[r²SCAN] N-for-O substitution in amorphous Ga-Zn oxide with 2 Ga to every 1 Zn, charge +1, as N bonded to an O, with O bonded to Ga at 1.95 Å, Zn at 1.97 Å, and N bonded to Ga at 1.93 Å, Zn at 2.02 Å, Ga at 2.05 Å (remark: a learned potential made the glass): O–N bond distance = 1.508 angstrom, highest harmonic wavenumber of the defect with the host atoms frozen = 806 cm⁻¹, net charge on that O (Bader partitioning) = -0.90 e, net charge on that N (Bader partitioning) = -0.88 e
[GGA-PBEsol] B-doped wurtzite Al0.67Sc0.33N with B on 16.7% of cation sites, (0001) film, equibiaxial strain -1%, one SQS realization, cell contents Al24Sc16B8N48 (remark: not checked against measurements): lattice parameter a = 3.190 angstrom, c lattice parameter = 4.882 angstrom
[PBEsol (partly with r2SCAN force constants) + T-matrix and Boltzmann transport] MgO in Fm-3m, Sb on Mg's site, charge +1, no free-carrier scattering, 1e20 defects/cm³ (remark: the same calculation in r2SCAN missed its lab check on dopants that give free carriers; the defect's scattering is probably a little low): lattice thermal conductivity at room temperature with a boundary scattering length of 20 nm = 15.4 W/(m·K), lattice thermal conductivity at room temperature with a boundary scattering length of 100 nm = 22.6 W/(m·K), lattice thermal conductivity at room temperature with a boundary scattering length of 1000 nm = 29.0 W/(m·K)
[a collision-limit estimate on ωB97M-V//PBE0-D3(BJ)] the gas-phase reaction Y(vinyl)Cl2 → YCl2 + vinyl (remark: not checked against measurements): maximum possible log10 k∞ at 200 °C, k∞ in s⁻¹ = -20.1, maximum possible log10 k∞ at 300 °C, k∞ in s⁻¹ = -13.3, maximum possible log10 k∞ at 400 °C, k∞ in s⁻¹ = -8.6
[GGA-PBEsol] orthorhombic CaNiIn4 in Cmcm, r2SCAN-optimized geometry with lattice parameters a < c < b: ρλ along the a axis at constant λ = 12.4 ×10⁻¹⁶ Ω m², b-axis ρ₀λ figure of merit in the constant-mean-free-path approximation = 20.5 ×10⁻¹⁶ Ω m², ρλ along the c axis at constant λ = 16.4 ×10⁻¹⁶ Ω m², resistivity × mean free path (constant MFP, based on direction-averaged conductivity) = 15.7 ×10⁻¹⁶ Ω m²
[PBE0-D3(BJ)//ωB97X-D3(BJ)] gas-phase dissociative electron attachment e⁻ + V(O)Me2 → VMe2⁻ + O (remark: not checked against measurements): 0 K thermochemical limit for the reaction = 5.57 eV
[r2SCAN+rVV10] ZrO2 in the antipolar Pbca phase with Nb substituting on 12.5% of cation sites and cation vacancies on 3.12% of cation sites compensating the charge, σ = 0, single SQS configuration, Zr27Nb4O64 (remark: not checked against measurements): ΔE relative to the polar Pca2_1 phase = -16.0 meV per formula unit
[HISS] Ga dangling bond (two As and one O neighbours) near the interface of Al2O3 on Ga-terminated GaAs(001), 0.5 Å into the GaAs from interface 2, the lower cation-terminated (001) face of GaAs against Al2O3, total charge 0, reaction: Ga-H → bare Ga + H in a nearby bond (remark: one path at one site in one model; not checked against measurements): ΔE‡ (forward) = 2.82 eV, backward barrier = 0.27 eV, ΔE = E_final − E_initial = 2.55 eV
[transition-state theory on r2SCAN+rVV10] clean (110) surface of tungsten, reaction C2H5S* → C2H5* + S* at a full inhibitor layer of ethanethiol (bound by EtSH → C2H5S* + ½ H2; 6.1 per nm²), 1.48 nm² supercell (remark: this method missed its lab check on layers' densities and losses; other bonds change too): Arrhenius activation energy for the forward reaction (250 °C) = 0.45 eV, log10 of the forward pre-exponential factor (in s⁻¹) at 250 °C = 13.0, log10(kf/s⁻¹) at 250 °C = 8.7, base-10 logarithm of the per-site forward rate in s⁻¹ at 250 °C, assuming no reverse reaction = 8.7
[r2SCAN+rVV10] EtCOOH adsorbed on bare NiSi(010), in the setting Pnma, whose b is the shortest axis, non-dissociative adsorption, θ = 0.89 nm⁻² (remark: the thin slab distorts; the surface is metastable, as it has a lower form; at best metastable, as a reacted form is lower in r2SCAN+rVV10; a bond of the surface opens): deformation energy of the surface = 0.25 eV, adsorbate distortion energy = 3.17 eV, adsorbate-surface interaction energy E_int at the adsorbed geometry = -5.42 eV, ΔEc,nl on adsorption (nonlocal dispersion term) = -0.44 eV
[r2SCAN+rVV10 with HSE06 band edges] monoclinic As2Se3 in C2/m, P_As center, at the 4i position with 3 Se nearest neighbours, average bond length 2.47 Å, with elemental reservoirs (remark: not checked against measurements): defect formation enthalpy with the Fermi energy at midgap = 0.33 eV, q minimizing the formation energy E_f(q) at EF = Eg/2 above the VBM = 0.00 e
[rev-vdW-DF2] CH2C adsorbed on the Ir(111) surface (remark: this method missed its lab check): formation energy (reference species: CH4(g), H2(g)) = 1.35 eV
[HSE06-D3(BJ)//r2SCAN+rVV10] a-SiO2 (4.1 OH/nm²), reaction MoF6 → MoF5* + F* at a full inhibitor layer of bis(dimethylamino)dimethylsilane (bound by SiMe2(NMe2)2 + H* → SiC4H12N* + C2H7N; 2.1 per nm²), less one molecule per cell,, 1.45 nm² supercell (remark: not checked against measurements; its electronic state is in doubt; one patch of a glass that a learned potential made; the reference layer relaxed to a lower form; the slab has a lower form): activation energy from the adsorbed state = 1.89 eV
[r2SCAN+rVV10//rev-vdW-DF2] bond-breaking step that turns adsorbed Ti(NH2)Cl4 into adsorbed Ti(NH2)Cl3 plus chlorine adatom on N/Ti-terminated TiN(100) (remark: the same calculation in rev-vdW-DF2 missed its lab check): activation barrier relative to the adsorbed reactant = 0.77 eV
[rev-vdW-DF2//r2SCAN+rVV10] 4H-polytype SiC, (000-1) surface with bilayer steps, remaining dangling bonds terminated by H, reaction SiCl3CH3(g) → SiCl2CH3* + Cl* (dissociative adsorption) at two neighbouring atoms of a step's edge (bare Si and bare Si), 2.62 nm² surface cell (remark: r2SCAN+rVV10 missed its lab check on barriers; a barrierless path may exist; a higher saddle may lie on the way; a spin crossing wasn't calculated; a structure isn't fully relaxed; its electronic state is in doubt): activation barrier relative to the adsorbed state = 0.21 eV, ETS relative to separated reactants = -0.22 eV, energetic span δE, max(Ej − Ei) with state j after state i = 0.21 eV
[LAK on r2SCAN geometries] low-density amorphous InGaZnO4 (5.53 g/cm³), In atom (neighbours O at 2.07, 2.11, 2.12, 2.18 and 2.24 Å; H at 2.43 Å; nearest metal Zn at 3.05 Å; 2.43 Å from the defect) at interstitial H (charge 0; as H on metal; nearest metals Zn at 1.8 Å, In at 2.4 Å, Zn at 2.5 Å, In at 2.9 Å and Ga at 3.2 Å) (remark: a learned potential made the glass; this form is never the stable one in HSE06): Ns↑ − Ns↓ in the atom's PAW sphere = -0.004 electrons, np↑ − np↓ within the atomic PAW sphere = -0.004 electrons, d-projected spin population within the atomic PAW sphere = 0.002 electrons
[HSE] CuAu-I ordered InGaAs2, As_Ga center, chemically ordered alloy, most stable configuration at every charge state (remark: not checked against measurements): formation energy relative to the unstrained crystal at -1.5% hydrostatic volume strain, defect charge 0 = 71 meV, change in defect formation energy at -2% biaxial strain in the (001) plane for charge state 0 = 126 meV, strain-induced change in defect formation energy relative to the unstrained cell, -1% strain under uniaxial stress along [100] of the tetragonal cell, charge 0 = 17 meV, strain-induced change in defect formation energy relative to the unstrained cell, +1% strain under uniaxial stress along [100] of the tetragonal cell, charge 0 = -54 meV
[HSE06 on r2SCAN geometries] amorphous InGaZnO_x (In/Ga/Zn molar ratio 1/1/2), In atom (bonded to 6 O; 3.88 Å from the defect) at an O vacancy holding one H (charge -1; as H on metal; the missing O was bonded to 3 In and 1 Zn; nearest metals Zn at 1.9 Å, In at 2.2 Å, In at 2.6 Å, In at 3.1 Å and Zn at 3.7 Å) (remark: such values missed their lab check, which had only other elements; a learned potential made the glass; metals trap two of the electrons, and in HSE06 such forms are almost never as stable as charge +1; includes a lasting rearrangement of the glass): ¹¹⁵In C_Q = -299 MHz
[rev-vdW-DF2//r2SCAN+rVV10] clean (111) surface of copper, reaction Ru(tmm)(CO)3 → Ru(tmm)(CO)2* + CO* (Ru(tmm)(CO)3 = tricarbonyl(trimethylenemethane)ruthenium) at a full inhibitor layer of 2,2,6,6-tetramethyl-3,5-heptanedione (enol) (bound by Hthd → C11H19O2* + ½ H2; 1.3 per nm²), less one molecule per cell,, 1.48 nm² supercell (remark: not checked against measurements; the inhibitors move aside, over an unknown barrier): reaction energy before product desorption, relative to the separated reactants = -1.18 eV
[GGA-PBEsol] a 5-atom In cluster on graphene, lowest form found, unreacted with the surface (remark: the same calculation in r2SCAN+rVV10 missed its lab check): cluster binding energy per atom vs. separated adatoms on the surface (positive = bound) = 0.62 eV, E_(N−1) + E1 − EN (adsorbed clusters and isolated adatom) = 1.06 eV, per-atom atomisation energy of the adsorbed cluster into gas-phase atoms, leaving the clean slab = 1.58 eV, dissociation energy into adsorbed 3-atom and 2-atom clusters = 2.13 eV
[PBEsol on r2SCAN geometries] hexagonal Ti5Si3 in P6_3/mcm, Ni_Si center, element-rich limits at μi = μi(pure element) or where a vacancy formation energy reaches zero, other compounds neglected (remark: not checked against measurements; a lower electronic state may exist): Ni impurity formation energy in the Ti-rich limit, referenced to bulk Ni = -0.43 eV, Ni impurity formation energy in the Si-rich limit, referenced to bulk Ni = 1.81 eV
[a collision-limit estimate on PBE0-D3(BJ)] gas-phase reaction Co(C2H4)(CO)2(NO) → Co(CO)2(NO) + C2H4 (remark: not checked against measurements; the functionals disagree widely): maximum possible log10 k∞ at 200 °C, k∞ in s⁻¹ = 7.5, maximum possible log10 k∞ at 300 °C, k∞ in s⁻¹ = 9.4, maximum possible log10 k∞ at 400 °C, k∞ in s⁻¹ = 10.7
[HSE06-D3(BJ)//r2SCAN+rVV10] a-Si3N4 slab terminated by NH2 (4.3 nm⁻²) and NH (4.3 nm⁻²), reaction N-H* + RuCpEt(CO)2 → N-RuEt(CO)2* + CpH (RuCpEt(CO)2 = dicarbonyl(cyclopentadienyl)(ethyl)ruthenium), 1.16 nm² supercell (remark: not checked against measurements; its edge-sharing tetrahedra may be unusually reactive; one patch of a glass that a learned potential made; the slab has a lower form): reaction energy before product desorption, relative to the separated reactants = 0.32 eV, E(separated products) − E(separated reactants) = 1.01 eV, by-product desorption energy = 0.70 eV
[GGA-PBEsol] O in an interstitial site of the Σ3 (112)[1-10] symmetrical tilt boundary in CsCl-structured NiAl, solute coverage of one atom per 0.80 nm² (remark: not checked against measurements): interstitial segregation energy from bulk NiAl at the lowest-energy segregation site (negative if exothermic) = -0.95 eV